Simulation summary

We ran ωB97M-V//ωB97X-D3(BJ) on the gas-phase dissociative ionization e⁻ + MnCp(CO)2(PF3) → MnCp(CO)(PF3)⁺ + CO + 2 e⁻ (remark: not checked against measurements; far from the other functionals; the double hybrid and the other functionals disagree; a ground state's spin is unsure) and found that its thermodynamic threshold (T = 0 K) is 8.50 eV.
We ran ωB97M-V//ωB97X-D3(BJ) on the electron-induced dipolar dissociation of gaseous Sc(OAc)<sub>3</sub> into Sc(OAc)<sub>2</sub>⁺ and OAc⁻ (remark: not checked against measurements) and found that its thermodynamic threshold (T = 0 K) is 8.17 eV.
When the gas-phase dissociative ionization e⁻ + Cu(hfac)2 → Cu(hfac) + hfac⁺ (rearranged) + 2 e⁻ (hfac: hexafluoroacetylacetonato) is calculated with r2SCAN-D4//ωB97X-D3(BJ) (remark: not checked against measurements), the thermodynamic threshold (T = 0 K) is 13.71 eV.
We ran CCSD(T)//ωB97X-D3(BJ) on dissociative electron attachment to gas-phase ZrF<sub>4</sub>(C<sub>2</sub>H<sub>4</sub>) yielding ZrF<sub>3</sub>(C<sub>2</sub>H<sub>4</sub>)⁻ + F (remark: not checked against measurements) and found that its thermodynamic threshold (T = 0 K) is 4.16 eV.
We ran CCSD(T)//ωB97X-D3(BJ) on electron attachment to an isolated Hf(GeH<sub>3</sub>)Cl<sub>3</sub> molecule with dissociation into neutral HfCl<sub>3</sub> and the GeH<sub>3</sub>⁻ anion (remark: not checked against measurements) and found that its thermodynamic threshold (T = 0 K) is 1.05 eV.
We ran CCSD(T)//ωB97X-D3(BJ) on the gas-phase ion-pair formation e⁻ + GeMe3(SMe) → GeMe3⁺ + SMe⁻ + e⁻ (remark: not checked against measurements) and found that its thermodynamic threshold (T = 0 K) is 7.96 eV.
When the gas-phase dissociative electron attachment e⁻ + LaH(iPr)2 → La(iPr)2⁻ + H is calculated with B2GP-PLYP-D3(BJ)//ωB97X-D3(BJ) (remark: not checked against measurements), the thermodynamic threshold (T = 0 K) is 2.36 eV.
We ran r2SCAN-D4//ωB97X-D3(BJ) on the gas-phase ion-pair formation e⁻ + IrCp(CO)(thf) → Ir(CO)(thf)⁺ + Cp⁻ + e⁻ (thf: tetrahydrofuran) (remark: not checked against measurements) and found that its thermodynamic threshold (T = 0 K) is 8.38 eV.
We ran r2SCAN-D4//ωB97X-D3(BJ) on the gas-phase dissociative ionization e⁻ + MoO2Cl2(thf) → MoO2Cl(thf)⁺ + Cl + 2 e⁻ (thf: tetrahydrofuran) (remark: not checked against measurements) and found that its thermodynamic threshold (T = 0 K) is 10.36 eV.
We ran r2SCAN-D4//ωB97X-D3(BJ) on gas-phase DEA of GaCl<sub>2</sub>(hmds) releasing the bis(trimethylsilyl)amide anion and neutral GaCl<sub>2</sub> (hmds: bis(trimethylsilyl)amido) (remark: not checked against measurements) and found that its thermodynamic threshold (T = 0 K) is 1.25 eV.
We ran PBE0-D3(BJ)//ωB97X-D3(BJ) on the gas-phase dissociative ionization e⁻ + Y(NH2)(NMe2)2 → Y(NH2)(NMe2) + NMe2⁺ (rearranged) + 2 e⁻ (remark: not checked against measurements) and found that its thermodynamic threshold (T = 0 K) is 9.31 eV.
When the gas-phase dissociative electron attachment e⁻ + Ni(Me-amd)2 → Ni(Me-amd)⁻ (rearranged) + Me-amd (Me-amd: N,N'-dimethylacetamidinato) is calculated with ωB97M-V//ωB97X-D3(BJ) (remark: not checked against measurements; spin-contaminated; lacks the spin-orbit correction), the thermodynamic threshold (T = 0 K) is 3.16 eV.
When the gas-phase dissociative electron attachment e⁻ + Mg(OH)(dmap) → Mg(OH) + dmap⁻ (dmap: 1-dimethylamino-2-propoxo) is calculated with B2GP-PLYP-D3(BJ)//ωB97X-D3(BJ) (remark: not checked against measurements), the thermodynamic threshold (T = 0 K) is 3.11 eV.
We ran PBE0-D3(BJ)//ωB97X-D3(BJ) on the gas-phase ion-pair formation e⁻ + PdCl2(tmeda) → PdCl2⁻ + tmeda⁺ + e⁻ (tmeda: tetramethylethylenediamine) (remark: not checked against measurements) and found that its thermodynamic threshold (T = 0 K) is 5.93 eV.
We ran B2GP-PLYP-D3(BJ)//ωB97X-D3(BJ) on the gas-phase dissociative ionization e⁻ + LaCl2(NHtBu) → LaCl2 + NHtBu⁺ (rearranged) + 2 e⁻ (remark: not checked against measurements) and found that its thermodynamic threshold (T = 0 K) is 8.93 eV.
When the gas-phase dissociative electron attachment e⁻ + Pt(CO)3(PMe3) → Pt(CO)3⁻ + PMe3 is calculated with PBE0-D3(BJ)//ωB97X-D3(BJ) (remark: not checked against measurements), the thermodynamic threshold (T = 0 K) is -0.09 eV.
We ran B2GP-PLYP-D3(BJ)//ωB97X-D3(BJ) on the gas-phase dissociative electron attachment e⁻ + Ni(CO)2(NCMe) → Ni(CO)2⁻ + MeCN (NCMe: acetonitrile) (remark: not checked against measurements; the double hybrid and the other functionals disagree; spin-contaminated) and found that its thermodynamic threshold (T = 0 K) is 2.43 eV.
When the gas-phase dissociative ionization e⁻ + CrO2Et2 → Cr(O)Et2⁺ (rearranged) + O + 2 e⁻ is calculated with r2SCAN-D4//ωB97X-D3(BJ) (remark: not checked against measurements; the double hybrid and the other functionals disagree), the thermodynamic threshold (T = 0 K) is 12.81 eV.
We ran CCSD(T)//ωB97X-D3(BJ) on the gas-phase dissociative electron attachment e⁻ + GaMe2(SiMe3) → GaMe(SiMe3)⁻ + CH3 (remark: not checked against measurements) and found that its thermodynamic threshold (T = 0 K) is 1.96 eV.
We ran B2GP-PLYP-D3(BJ)//ωB97X-D3(BJ) on the gas-phase ion-pair formation e⁻ + CoCp(PMe3) → CoCp⁻ + PMe3⁺ + e⁻ (remark: not checked against measurements; a structure keeps a stray imaginary mode) and found that its thermodynamic threshold (T = 0 K) is 9.05 eV.
When the gas-phase dissociative ionization e⁻ + ZrF(NMe2)2 → ZrF(NMe2) + NMe2⁺ (rearranged) + 2 e⁻ is calculated with B2GP-PLYP-D3(BJ)//ωB97X-D3(BJ) (remark: not checked against measurements; a ground state's spin is unsure), the thermodynamic threshold (T = 0 K) is 9.90 eV.
When the gas-phase dissociative ionization e⁻ + PMe2(tBu) → PMe2 + tBu⁺ + 2 e⁻ is calculated with CCSD(T)//ωB97X-D3(BJ) (remark: not checked against measurements), the thermodynamic threshold (T = 0 K) is 9.68 eV.
We ran CCSD(T)//ωB97X-D3(BJ) on the gas-phase dissociative electron attachment e⁻ + MoCpF2 → MoCpF⁻ + F (remark: not checked against measurements; a ground state's spin is unsure) and found that its thermodynamic threshold (T = 0 K) is 4.05 eV.
We ran ωB97M-V//ωB97X-D3(BJ) on the gas-phase dissociative electron attachment e⁻ + Co(CO)2(NO)(SMe2) → Co(CO)2(NO)⁻ + Me2S (remark: not checked against measurements; spin-contaminated) and found that its thermodynamic threshold (T = 0 K) is -0.50 eV.
We ran CCSD(T)//ωB97X-D3(BJ) on the gas-phase dissociative ionization e⁻ + Se(OiPr)2 → Se(OiPr) + OiPr⁺ (rearranged) + 2 e⁻ (remark: not checked against measurements) and found that its thermodynamic threshold (T = 0 K) is 8.27 eV.
We ran B2GP-PLYP-D3(BJ)//ωB97X-D3(BJ) on the gas-phase dissociative ionization NbF<sub>5</sub>(thf) + e⁻ → NbF<sub>4</sub>(thf) + F⁺ + 2 e⁻ (thf: tetrahydrofuran) (remark: not checked against measurements) and found that its thermodynamic threshold (T = 0 K) is 22.82 eV.
We ran CCSD(T)//ωB97X-D3(BJ) on the gas-phase dissociative ionization e⁻ + PdCp(OH) → PdCp⁺ + OH + 2 e⁻ (remark: not checked against measurements; a ground state's spin is unsure) and found that its thermodynamic threshold (T = 0 K) is 9.72 eV.
When the gas-phase DI channel e⁻ + TaCl<sub>4</sub>Br → 2e⁻ + TaCl<sub>3</sub>Br⁺ + Cl is calculated with CCSD(T)//ωB97X-D3(BJ) (remark: not checked against measurements), the thermodynamic threshold (T = 0 K) is 10.64 eV.
We ran ωB97M-V//ωB97X-D3(BJ) on the gas-phase ion-pair formation e⁻ + TiH(vinyl)3 → TiH(vinyl)2⁺ + C2H3⁻ + e⁻ (remark: not checked against measurements) and found that its thermodynamic threshold (T = 0 K) is 8.84 eV.
We ran r2SCAN-D4//ωB97X-D3(BJ) on the gas-phase ion-pair formation e⁻ + BCl2(hfac) → BCl(hfac)⁺ + Cl⁻ + e⁻ (hfac: hexafluoroacetylacetonato) (remark: not checked against measurements) and found that its thermodynamic threshold (T = 0 K) is 6.98 eV.
We ran ωB97M-V//ωB97X-D3(BJ) on the gas-phase dissociative electron attachment e⁻ + Co(MeCp)(C4H6) → Co(C4H6)⁻ + MeCp (ligand: butadiene) (remark: not checked against measurements; the double hybrid and the other functionals disagree; a ground state's spin is unsure; spin-contaminated) and found that its thermodynamic threshold (T = 0 K) is 3.27 eV.
We ran CCSD(T)//ωB97X-D3(BJ) on the gas-phase dissociative electron attachment e⁻ + Y(NHMe)3 → Y(NHMe)2 + NHMe⁻ (remark: not checked against measurements) and found that its thermodynamic threshold (T = 0 K) is 3.38 eV.